Simulation summary

As₂CsMg₄Sb (P4/mmm) by GGA-PBEsol -> ΔEf -0.58 eV/atom
Se₄Sn₂Te₂Zr (P-3m1) by r²SCAN (remark: doubtful: it includes the strain energy of another functional's geometry) -> ΔEf -0.68 eV/atom
CsNa2AsO4 (I-42m) by GGA-PBEsol -> ΔEf -1.70 eV/atom
HgIn₄Se₃ (P2/c) by SG4 (remark: doubtful: it includes the strain energy of another functional's geometry) -> ΔEf -0.32 eV/atom